Simulation summary

- C6H12CuN2O8 in P-1: r2SCAN (remark: doubtful: it includes the strain energy of another functional's geometry) heat of formation -0.60 eV atom⁻¹
- HfGe7N8O4 in Imm2: AM05 (remark: doubtful: it includes the strain energy of another functional's geometry) heat of formation -0.52 eV atom⁻¹
- ZrPdGe in Pnma: PBEsol heat of formation -0.98 eV atom⁻¹
- AgCa2 in I4/mcm: r2SCAN-L (remark: doubtful: it includes the strain energy of another functional's geometry) heat of formation -0.21 eV atom⁻¹